{"compound": "aminated m-HfO2(001) with 3.8 bridging NH2/nm² and 3.8 bridging OH/nm²", "system": "HfCl4 adsorbed on a full inhibitor layer of aniline (bound by aniline + NH2* → C6H6N* + NH3; 3.8 per nm²), 1.06 nm² cell", "method": "optB88-vdW//r²SCAN+rVV10", "remark": "not checked against measurements; the slab has a lower form", "molecular adsorption energy, E(surface + molecule) − E(surface) − E(molecule) [eV]": -0.71}
{"compound": "W(110)-(2×1)-O (0.5 ML, threefold hollow sites)", "system": "MoO2Cl2 adsorbed, 1.13 nm² cell", "method": "transition-state theory on r²SCAN+rVV10", "remark": "not checked against measurements; a bond of the adsorbed molecule is much longer than in the gas", "Arrhenius desorption activation energy of the intact molecule at 250 °C [eV]": 2.41, "log10(ν_des / s⁻¹) for desorption of the intact molecule at 250 °C": 18.8, "log10 of the molecular desorption rate constant in s⁻¹ at 150 °C": -10.0, "log10 of the molecular desorption rate constant in s⁻¹ at 250 °C": -4.4, "log10 of the molecular desorption rate constant in s⁻¹ at 350 °C": -0.7, "log10 of the molecular desorption rate constant in s⁻¹ at 450 °C": 1.9}
{"compound": "TiN(111) terminated by a full O overlayer where the next N plane would sit, with one H per three O", "system": "tricarbonyl(2,3-dimethylbutadiene)ruthenium adsorbed, 0.93 nm² cell", "method": "r²SCAN+rVV10", "Δμ_z of the cell on adsorption, with z along the outward normal and positive meaning positive end outward [e Å]": -0.39, "adsorption-induced change in work function, ΔW [eV]": 0.77, "ZPE correction to the adsorption energy [eV]": 0.02}
{"compound": "bare Ru(0001) surface", "system": "reaction [C2H5S]* + Hf(NMe2)4 → NMe2* + [C2H5S]Hf(NMe2)3 (Hf(NMe2)4 = tetrakis(dimethylamido)hafnium) at a full inhibitor layer of diethyl disulfide (bound by Et2S2 → 2 C2H5S*; 2.5 per nm²), 1.57 nm² cell", "method": "rev-vdW-DF2//r²SCAN+rVV10", "remark": "not checked against measurements; from a constrained structure, not a true saddle", "apparent activation energy relative to the separated reactants [eV]": 1.44, "activation barrier from the adsorbed state [eV]": 2.03}
{"compound": "Si(100)-2×1:Cl, with a single Cl on every dimer atom", "system": "reaction SnCl4 → SnCl3* + Cl* (opening one of the surface's Si-Si bonds), 1.18 nm² cell, gas at 10 Pa", "method": "transition-state theory on r²SCAN+rVV10", "remark": "this method missed its lab check on sticking probabilities; an approximate top, which may be no true saddle; its electronic state is in doubt; the product can fall back, so it assumes a further step that takes 1 s; with estimated vibrations", "log10 of the site-normalised net rate (s⁻¹) at 150 °C, parallel reactions not considered": -27.5, "log10 of the site-normalised net rate (s⁻¹) at 250 °C, parallel reactions not considered": -24.7, "log10 of the site-normalised net rate (s⁻¹) at 350 °C, parallel reactions not considered": -22.8, "log10 of the site-normalised net rate (s⁻¹) at 450 °C, parallel reactions not considered": -21.3}
{"compound": "methylated a-SiO2 (SiOCH model) with 2.8 Si-CH3 and 1.4 OH per nm²", "system": "reaction Ru(acac)2(CO)2 → Ru(acac)2(CO)* + CO (Ru(acac)2(CO)2 = bis(acetylacetonato)dicarbonylruthenium) at a full inhibitor layer of acetic acid (bound by AcOH + OH* → C2H3O2* + H2O; 0.7 per nm²), 1.45 nm² cell", "method": "optB88-vdW//r²SCAN+rVV10", "remark": "not checked against measurements; one patch of a glass that a learned potential made; the slab may have a lower form", "apparent activation energy relative to the separated reactants [eV]": 0.90, "ΔE_TS = E_TS(with inhibitor) − E_TS(without inhibitor), best site on each surface [eV]": 0.49, "E(adsorbed products) − E(separated reactants) [eV]": 0.50, "reaction energy to the fully separated products, referenced to the separated reactants [eV]": 0.92}
{"compound": "OH-covered wurtzite CoO(0001) (5.7 bridging OH/nm²) as a model for the native oxide on Co", "system": "tetrakis(dimethylamido)hafnium adsorbed on a full inhibitor layer of ethanol (bound by EtOH + OH* → C2H5O* + H2O; 5.7 per nm²), less one molecule per cell,, 1.40 nm² cell", "method": "HSE06-D3(BJ)//r²SCAN+rVV10", "remark": "not checked against measurements", "molecular adsorption energy, E(surface + molecule) − E(surface) − E(molecule) [eV]": -0.72}
{"compound": "bare Co(0001)", "system": "tetrakis(dimethylamido)hafnium adsorbed on a full inhibitor layer of butanal (bound by butanal → C4H7O* + ½ H2; 6.1 per nm²), less one molecule per cell,, 1.47 nm² cell", "method": "rev-vdW-DF2//r²SCAN+rVV10", "remark": "not checked against measurements; the reference layer relaxed to a lower form", "molecular adsorption energy, E(surface + molecule) − E(surface) − E(molecule) [eV]": -0.56}